Calculated properties

With r²SCAN, we obtain for W2Ru5GeB2 (P4/mbm) an incompressibility of 320 GPa.

Calculations on V2CP2 (P63/mmc, no. 194) with GGA-PBEsol yield a computed energy band gap of 0.00 eV.

With HSE06+D3, we obtain for Al3CsSb2Te2 (I-4m2, no. 119) a V/N of 31.5 Å³/atom.

With r²SCAN, we obtain for CdPb2S3 (P-3m1, no. 164) a r2SCAN high-frequency relative permittivity of 11.58.

With r2SCAN+U, we obtain for ZrFeF6 (Immm, no. 71) a magnetic moment per atom of 0.00 Bohr magnetons per atom.

Calculations on ZnAlBO4 (Pnma) with HSE yield a computed min. direct gap of 6.33 eV, a mass density of 4.51 g/cm3 and a formation energy ΔEcp relative to the most competing phases of 45 meV atom⁻¹.

Calculations on the (0 1 0) surface plane of Ta2ScC3 (Immm, no. 71) (slab: large) with r²SCAN yield an Ead of O using r²SCAN of -0.18 eV, a *OH adsorption energy ΔE from r2SCAN of -0.53 eV and an E_ads(O) − E_ads(OH) (r²SCAN) of 0.35 eV.

With r2SCAN+rVV10, we obtain for ordered Cs0.5K0.5Sc4TiB8O2 (P2/m, no. 10) a mass density of 4.14 g/cm3, a formation energy ΔEcp relative to the most competing phases of 75 meV atom⁻¹, a cohesive energy Ec of 6.34 eV per atom and a DOS(EF) of 0.18 per eV per atom.

Calculations on rhombohedral perovskite AlLaO3 with r2SCAN, harmonic yield a min. optical phonon freq. at Γ (DFT-r2SCAN, neg. if imag.) of 33 1/cm, a r2SCAN maximum zone-center phonon frequency without the nonanalytic correction of 767 1/cm, a min. cell-doubling phonon freq. (r2SCAN, imaginary as negative) of 88 1/cm, a r²SCAN minimum phonon frequency (negative if imaginary, otherwise set to 0) of 0 1/cm, a r²SCAN maximum phonon frequency ω_max of 767 1/cm and a r²SCAN mean phonon frequency of 374 1/cm.

Calculations on Al3F11 (P21/c) with r²SCAN yield a computed energy band gap of 4.49 eV.

Calculations on BiSnIn2 (P4mm, no. 99) with r2SCAN+rVV10 yield a mass density of 8.36 g/cm3, a formation energy ΔEcp relative to the most competing phases of 122 meV atom⁻¹, a cohesive energy Ec of 2.72 eV per atom and a DOS(EF) of 0.51 per eV per atom.

With r²SCAN, we obtain for scheelite-type CaMoO4 (I41/a) an area-weighted mean surface energy from the Wulff construction of 0.63 J/m2, a Wulff area fraction of the main facet family of 45 %, a Wulff shape flatness of 1.18, an elongation ratio of the Wulff shape of 1, a sphericity of the equilibrium crystal shape of 0.94 and an energy of formation of a 5 nm nanocrystal of -2.689 eV per atom.

Calculations on FeGa2S4 (I-4) with HSE yield a computed min. direct gap of 3.06 eV and a computed SOC-corrected band gap of 2.95 eV.

Calculations on Ru2Si2O9 (Cm, no. 8) with r2SCAN+rVV10 yield a magnetic moment per atom of 0.00 Bohr magnetons per atom.

With learned potential, on a structure that it relaxed and DFT didn't, we obtain for the (1 0 0) surface plane of WO3 (Pmn21, no. 31) a H2O adsorption energy from a machine learning potential (structure relaxed with that potential, not DFT) of -0.27 eV, a NH3 adsorption energy from a machine learning potential (structure relaxed with that potential, not DFT) of -0.69 eV and an adsorption energy of H2O relative to that of NH3 from a machine-learned interatomic potential (geometry optimized with the potential, not with DFT) of 0.42 eV.

With r²SCAN, we obtain for the (1 1 0) surface plane of RuLa2 (Pnma, no. 62) a workfunction of 2.68 eV.